Calculated properties

Pt$_{7}$Y$_{3}$Ge$_{2}$ (space group No. 65) was studied in r²SCAN, where its nearest neighbours (Pt–Ge) equals 2.40 Å and its nearest neighbours (Y–Pt) equals 2.87 Å.